Computed values

An As atom occupying a N lattice site in Lu2C3N6 in R32 (substitution level 1/18) was studied in vdW-DF2 (remark: doubtful: it includes the strain energy of another functional's geometry), where its substitution energy equals 2.56 eV.

Ge substituting for As in YFe4As2 in P42/mnm (1 in 8) was studied in r2SCAN+rVV10, where its substitution energy equals 0.58 eV.

Within PBEsol, Ag substituting for Co in C15 TiCo2 in Fd-3m (1 in 16) is found to have a substitution energy of 1.98 eV.

A Cu atom occupying an Ir lattice site in V6IrNi in Pm-3 (substitution level 1/4) was studied in MACE-MPA-0 (machine-learned potential), where its substitution energy equals 2.39 eV.

Within PBEsol, a Nb atom occupying a Si lattice site in Heusler MnCo2Si in Fm-3m (substitution level 1/8) is found to have a substitution energy of 2.19 eV.

A Sc atom occupying an Ir lattice site in NbIr in P4/mmm (substitution level 1/16) was studied in mBEEF (remark: doubtful: it includes the strain energy of another functional's geometry), where its substitution energy equals 1.41 eV.

Within LDA, a P atom occupying an O lattice site (site 3 of 3) in NaCr3O8 in C2/m (substitution level 1/24) (remark: doubtful: it includes the strain energy of another functional's geometry) is found to have a substitution energy of 5.21 eV.

A Co atom occupying a Pt lattice site (next to 6 Pt and 6 Rh) in Rh2Pt7 in P-31m (substitution level 1/21) was studied in PET-OMat-S (machine-learned potential), where its substitution energy equals -0.12 eV.

A Ge atom occupying a Si lattice site (site 7 of 8) in RuCoNi6Si8 in Pm (substitution level 1/16) was studied in r²SCAN, where its substitution energy equals 0.57 eV.

Within TM, Al substituting for Si (site 3 of 3) in Si5GeSn4 in I-4m2 (1 in 15) (remark: doubtful: it includes the strain energy of another functional's geometry) is found to have a substitution energy of 0.38 eV.

A Si atom occupying a Sn lattice site in NiAs-type SnCu (substitution level 1/16) was studied in PBEsol, where its substitution energy equals 0.53 eV.

Within HSE06, an Al atom occupying a Co lattice site in Ir7Co in Fm-3m (substitution level 1/4) is found to have a substitution energy of -1.87 eV.

A Mo atom occupying a Zr lattice site (11-fold site) in Zr2Sn in P6_3/mmc (substitution level 1/24) was studied in SevenNet-l3i5 (machine-learned potential), where its substitution energy equals 1.32 eV.

A Sn atom occupying an In lattice site in Hf3Rh2In3 in P31m (substitution level 1/18) was studied in SCAN+rVV10 (remark: doubtful: it includes the strain energy of another functional's geometry), where its substitution energy equals -0.13 eV.

Within PET-OMat-S (machine-learned potential), an Al atom occupying a Si lattice site in CaZn2Si2 in I4/mmm (substitution level 1/10) is found to have a substitution energy of 0.03 eV.

An In atom occupying a Mg lattice site (site 2 of 2) in Mg3ZnO4 in C2/c (substitution level 1/12) was studied in LDA (remark: doubtful: it includes the strain energy of another functional's geometry), where its substitution energy equals 4.85 eV.

Cu substituting for Ga (site 1 of 2) in hexagonal Ga2S3 in P61 (1 in 12) was studied in r²SCAN, where its substitution energy equals 2.36 eV.

Within MACE-MPA-0 (machine-learned potential), a Li atom occupying an Au lattice site in LaPdAuIn in R3m (substitution level 1/8) is found to have a substitution energy of 0.55 eV.

Within vdW-DF-cx, a Bi atom occupying a Pb lattice site (site 1 of 3) in Pb3CdSn2Se6 in P1 (substitution level 1/6) (remark: doubtful: it includes the strain energy of another functional's geometry) is found to have a substitution energy of 0.79 eV.

Within r2SCAN+SOC, Mg substituting for Zn in CdHgZn2Te4 in Pmm2 (1 in 8) (remark: doubtful: it includes the strain energy of another functional's geometry) is found to have a substitution energy of -0.99 eV.

Within HSE06, Zn substituting for Al in MgLa3Al2 in P4/mmm (1 in 8) (remark: doubtful: it includes the strain energy of another functional's geometry) is found to have a substitution energy of 0.12 eV.

Within r²SCAN, Sn substituting for Ga (site 2 of 3) in In4Ga3AlSb8 in Cm (1 in 6) (remark: doubtful) is found to have a substitution energy of 0.74 eV.

A C atom occupying a P lattice site in silver tetrathiophosphate in Pmn2_1 (substitution level 1/4) was studied in SOGGA (remark: doubtful: it includes the strain energy of another functional's geometry), where its substitution energy equals 2.77 eV.

A Hf atom occupying a Ca lattice site in CaAu2Al in P6_3/mmc (substitution level 1/8) was studied in r²SCAN, where its substitution energy equals 0.91 eV.